Calculated properties

| crystal | case | theory | remark | result |
|---|---|---|---|---|
| cyclo-CH₂CH₂CH₂CH₂CHCH adsorbed on Mo(321) | - | RPBE//rev-vdW-DF2 | the same calculation in rev-vdW-DF2 missed its lab check | adsorption energy (negative if bound) -0.64 eV; formation energy (against CH4(g) and H2(g)) 5.38 eV |
| a-InGaO (In:Ga = 1:1) | In atom (with a share of the trapped electrons; neighbours O at 2.15, 2.19, 2.20, 2.20 and 2.50 Å; nearest metal In at 2.78 Å; 3.6 Å from the defect) at interstitial H (charge -1; as a hydroxyl; nearest metals Ga at 2.5 Å, In at 2.7 Å, Ga at 2.8 Å, In at 3.1 Å and Ga at 3.3 Å) | LAK ΔSCF on r2SCAN geometries | not checked against measurements; a learned potential made the glass; it may ionize in a larger cell; metals trap two of the electrons, and in HSE06 such forms are almost never as stable as charge +1; includes a lasting rearrangement of the glass; without the cell's charged background, about 0.2 eV higher per unit of positive charge | core-level In 3d binding-energy shift (relative to its element's mean in the defect-free film) -0.62 eV |